Calculated properties

Q: What does GGA-PBEsol give for hexagonal Ta₃SnS₆ (space group P6₃/mcm) (+1% biaxial strain parallel to (112̄0))?
A: The density of electronic states g(E) within roughly 0.4 eV on either side of the Fermi level is 0.261 states/eV per atom, the ΔE vs. the undeformed cell is 1.830 meV atom⁻¹ and the direction-averaged in-plane stress σ_ip (positive for tension) is 1.498 GPa.